Computed values

compound & space group & system & functional & remark & result \\
\hline
gas-phase reaction Sc(OtBu)3 → Sc(OtBu)2 + OtBu & - & - & r²SCAN-D4//PBE0-D3(BJ) & not checked against measurements & bond dissociation enthalpy at 298 K 458.7 kJ/mol \\
a-SiO2 (4.1 OH/nm²) & - & Al atom (bonded to 3 C, and to O of the surface) of intact adsorbed AlMe3, surface concentration Γ = 0.69 nm⁻² & HSE06 ΔSCF on r²SCAN+rVV10 geometries & its lab check passed, but had no case like this; one small patch, and a learned potential made the glass; the surface is metastable, as it has a lower form; its calibration, in a metal, may not carry over; at best metastable, as a reacted form is lower & core-level Al 2p3/2 binding energy (from the vacuum level of the adsorbate-free surface, calibrated to one measured line) 77.64 eV \\
the reaction Al(EtCp)(CH3)2* → Al(EtCp)(CH3)* + CH3* on Al/Ir-terminated IrAl(110) & - & - & harmonic transition-state theory on optB88-vdW//rev-vdW-DF2 & the same calculation in rev-vdW-DF2 missed its lab check on barriers & log10 of the forward rate constant in s⁻¹ (200 °C) 9.5; log10 of the forward rate constant in s⁻¹ (300 °C) 10.1; log10 of the forward rate constant in s⁻¹ (400 °C) 10.6; log10 of the backward rate constant in s⁻¹ (300 °C, per site at unit coverages) 5.9; log10 of the reaction probability per collision from the gas (300 °C) 0.0 \\
amorphous 4:1:1 indium-gallium-zinc oxide & - & O atom (bonded to 4 In; 2.56 Å from the defect) at interstitial H (charge -1; as H on metal; nearest metals In at 1.8 Å, In at 2.0 Å, In at 2.4 Å, In at 3.2 Å and In at 3.6 Å) & r2SCAN & not checked against measurements; a learned potential made the glass; the structure isn't a minimum in HSE06; usually not the lowest form at this charge; includes a lasting rearrangement of the glass; without the cell's charged background, about 0.2 eV higher per unit of positive charge; with the core hole its sign may differ & initial-state O 1s binding-energy shift (relative to its element's mean in the defect-free film) 0.04 eV; initial-state O 1s binding-energy shift (relative to the same atom without the defect) -0.12 eV \\
the gas-phase reaction [Sb(OH)3]2 → 2 Sb(OH)3 & - & - & ωB97M(2)//PBE0-D3(BJ) & not checked against measurements & dissociation enthalpy at 298 K 67.7 kJ/mol \\
formation of Mo(HBr)(NH)Br2* from Mo(NH2)Br3* on the Mo/N-terminated (001) surface of β-Mo2N & - & - & harmonic transition-state theory on r²SCAN+rVV10//rev-vdW-DF2 & the same calculation in rev-vdW-DF2 missed its lab check on barriers & log10 of the backward rate constant in s⁻¹ (300 °C) 7.3 \\
amorphous In-Zn mixed oxide with a molar In-to-Zn ratio of 2:1 & - & In atom (neighbours O at 2.12, 2.14, 2.16 and 2.20 Å; nearest metal Zn at 2.88 Å; 2.07 Å from the defect) with the most spin in its sphere at an O vacancy (charge +1; the missing O was bonded to 1 In and 2 Zn; nearest metals Zn at 1.8 Å, In at 2.1 Å, Zn at 2.5 Å, In at 3.5 Å and In at 3.5 Å) & HSE06 on r²SCAN geometries & not checked against measurements; a learned potential made the glass; this method's Ga and In couplings were 30 to 70% too small in two measured radicals; the isotropic part lacks core polarization; this form is never the stable one in HSE06 & isotropic ¹¹⁵In hyperfine coupling 2556 MHz; principal ¹¹⁵In hyperfine value (smallest in size) 2456 MHz; principal ¹¹⁵In hyperfine value (middle in size) 2461 MHz; principal ¹¹⁵In hyperfine value (largest in size) 2751 MHz \\
o-HfO2 & #29 & N–vacancy pair moving on the O sublattice, path: the lowest for long-range travel along one line, charge -1 & HSE06 & a change of spin could lower the barrier; a rival form or path lies close; not checked against measurements & lowest principal value of the saddle's elastic dipole less the ground state's orientation average (positive if it expands the crystal) -4.1 eV; middle principal value of the saddle's elastic dipole less the ground state's orientation average (positive if it expands the crystal) 1.7 eV; highest principal value of the saddle's elastic dipole less the ground state's orientation average (positive if it expands the crystal) 13.1 eV \\
amorphous WO3 with 4.1 OH per nm² (a model of tungsten's native oxide), carrying the product of Mo(CO)6 → Mo(CO)5* + CO & - & reaction Mo(CO)5* + H2 → Mo(CO)5(H2) (which leaves the surface), A = 1.46 nm², P = 10 Pa & transition-state theory on r²SCAN+rVV10 & not checked against measurements; one patch of a glass that a learned potential made; the precursor's own reaction is doubtful & Arrhenius activation energy of the reaction from the adsorbed state (250 °C) 0.58 eV; log10 of the prefactor of the reaction from the adsorbed state in s⁻¹ (250 °C) 11.7; log10 of the rate constant of the reaction from the adsorbed state in s⁻¹ (250 °C) 6.1; log10 of the reverse rate constant in s⁻¹ (250 °C) 9.2; log10 of the reaction probability per collision (250 °C) -6.6 \\
Al_6 on single-layer MoS2 & - & lowest-energy geometry found, no chemical reaction with the support & HSE06+D3(BJ)//r²SCAN+rVV10 & the same calculation in r2SCAN+rVV10 missed its lab check; a larger cell may hold a lower, longer shape; the program warned about an electronic state & binding energy per atom against isolated adatoms (positive if bound) 0.71 eV \\
theta-Al2O3 & C2/m & N migration by the vacancy mechanism, path: the lowest for long-range travel along one line, on O's site, paired with a vacancy of O, charge +1 & HSE06 & a rival form or path lies close; not checked against measurements & migration volume (positive if pressure raises the barrier) -2.9 Å³; slope of the migration barrier with tensile biaxial strain in the (001) plane 178 meV/%; slope of the migration barrier with tensile strain under uniaxial stress along [100] 274 meV/% \\
interstitial F in amorphous In-Ga-Zn-O with an In:Ga:Zn atomic ratio of 1:1:4 & - & at a site where it rests at charge -1 as a fluoride ion, with F bonded to Zn at 2.04 Å, Zn at 2.26 Å, Zn at 2.43 Å, In at 2.50 Å, Fermi level at the conduction band minimum, against ½F2 & HSE06 & a learned potential made the glass; not checked against measurements; one site in one model & formation energy (charge -1) -3.32 eV \\
amorphous InGaZnO4 of low density (4.75 g/cm³) & - & Ga atom (bonded to 4 O; 3.99 Å from the defect) at interstitial H (charge +1; as a hydroxyl; nearest metals Ga at 2.2 Å, Zn at 2.3 Å, Zn at 2.4 Å, In at 3.1 Å and Ga at 3.1 Å) & HSE06 on r²SCAN geometries & such values missed their lab check; a learned potential made the glass; includes a lasting rearrangement of the glass & quadrupole coupling C_Q of ⁷¹Ga -15.5 MHz \\
XeF2/Ru(0001), clean surface & - & coverage 0.99 per nm², reacted: split into Xe (on Ru) and 2 × F (on Ru), 2 Xe-F bonds opened & r²SCAN+rVV10 & - & shortest bond from adsorbate Xe to surface Ru 2.93 Å; shortest bond from adsorbate F to surface Ru 2.22 Å \\
aqueous oxidation of the Si-H bond of SiH(SiH3)2-H (a cluster model of silicon) by H2O2 with H3O⁺ & - & one-step oxidation mechanism, with 3 additional explicit waters, etchant as a preformed complex at 1 M & r²SCAN-D4/SMD//B3LYP-D4 & this method missed its lab check; the change with temperature is unreliable & log10 of the Eyring rate per bond in s⁻¹ (80 °C, 1 mol/L of preassociated etchant) -1.3 \\
Ge-terminated Si(001)-(2×1), clean apart from the reaction site, with Ge as the top atomic layer & - & reaction C(CH3)3* → H* + CH2C(CH3)2(g) (β-hydride elimination; the group's β H atom goes to a surface Ge atom that is two bonds from its site) at the two atoms of one dimer (Ge-C(CH3)3 and Ge-H), cell cross-section 2.36 nm² parallel to the surface & r²SCAN+rVV10 & not checked against measurements; a state with two lone dangling bonds may have a lower, spin-polarized form; its electronic state is in doubt & reaction energy (to the separated products) 1.85 eV; desorption energy of the gaseous product 1.02 eV \\
gas-phase reaction SiH2(NEt2)2 + NH3 → SiH2(NH2)(NEt2) + HNEt2 & - & - & r²SCAN-D4//PBE0-D3(BJ) & not checked against measurements & reaction enthalpy at 298 K -0.8 kJ/mol \\
rutile GeO2 & P42/mnm & Si on O's site & G0W0@r²SCAN + r²SCAN relaxation energies & an unsure finite-size correction; the host's gap may be too narrow; the carriers probably lie mostly on the host's atoms; not converged with the cell's size; not checked against measurements & transition level above valence band (+4/+2) 2.60 eV \\
gas-phase reaction Al(Me-amd)(CH3)2 → Al(CH3)3 + CH3NCNCH3 & - & Me-amd: N,N'-dimethylacetamidinate & ωB97M(2)//PBE0-D3(BJ) & not checked against measurements & reaction enthalpy at 298 K 268.2 kJ/mol \\
Ge-doped polar orthorhombic (Pca2_1) ZrO2 with Ge on 6.25% of cation sites, the dopants filling adjacent cation planes normal to the polar phase's c axis in turn & - & stress-free Zr30Ge2O64 supercell, uniform polarization switching through the Pbcm phase, oxygen passing through the cation planes & r2SCAN & not checked against measurements & switching barrier 163.9 meV per formula unit; energy of the reversed state relative to the start, with the dopants left in place 0.0 meV per formula unit; spontaneous polarization (half the charge switched along c) 80.1 μC/cm² \\
clean Ru(0001) vs. amorphous SiO2 with 4.1 OH/nm² & - & initial uptake of RuO4 after the inhibitor butylphosphonic acid (100 Pa; a layer with a one-molecule gap in each cell wherever it stays), precursor pressure of 10 Pa & transition-state theory on rev-vdW-DF2//r²SCAN+rVV10 (no better than guessing on published processes) & this method missed its lab check on sticking probabilities; first steps on ideal surfaces, not a film's selectivity; one patch of a glass that a learned potential made; the slab has a lower form; this approach missed its lab check on selectivity; uptake on Ru(0001) is rough & log10 of the uptake rate on Ru(0001) over that on SiO2 (150 °C) 10.7; log10 of the uptake rate on Ru(0001) over that on SiO2 (250 °C) 9.3 \\
gas-phase dissociative electron attachment e⁻ + Cu(OMe)2 → Cu(OMe)⁻ + OCH3 & - & - & CCSD(T)//ωB97X-D3(BJ) & not checked against measurements & thermochemical threshold energy at 0 K 1.52 eV \\
gas-phase reaction AlH2(dmap) → AlH2(CH3NCH2CH(CH3)O) + CH3 & - & dmap: 1-dimethylamino-2-propoxide & PBE0-D3(BJ) & not checked against measurements & reaction enthalpy at 298 K 310.0 kJ/mol; reaction entropy at 298 K and 1 bar 188 J/(mol K) \\
bare (110)-oriented molybdenum surface & - & surface Mo atom (bonded to 10 Mo, and to Si and C of the adsorbate; 0.1 Å above the adsorbate-free surface's top heavy atom) beside the adsorbed product of the step SiMe3* → SiMe2* + Me* (earlier: SiMe3(NMe2) dissociates at its bond to NMe2), surface concentration Γ = 0.89 nm⁻² & r²SCAN ΔSCF on r²SCAN+rVV10 geometries & its lab check passed, but had no case like this; the product may have lower forms & core-level Mo 3d5/2 binding energy (from the Fermi level, calibrated to one measured line) 227.75 eV; core-level Mo 3d5/2 binding-energy shift (relative to the substrate's own line) -0.15 eV; initial-state part of the Mo 3d5/2 shift (relative to the substrate's own line) -0.02 eV; final-state (screening) part of the Mo 3d5/2 shift (relative to the substrate's own line) -0.13 eV \\